Calculations on WSnO₅ in Pm with PBEsol yield a calculated smallest direct gap of 0.859 eV.
Calculations on SnBrCl in P4/nmm with optB86b-vdW yield a calculated smallest direct gap of 2.638 eV.
With PBE, we obtain for AlLuLa₂O₆ in R3̄ (-1.5% (0001) biaxial strain) a calculated smallest direct gap of 4.463 eV.
With r2SCAN, we obtain for K₃SbCl₆ in Fm3̄m a calculated smallest direct gap of 3.683 eV.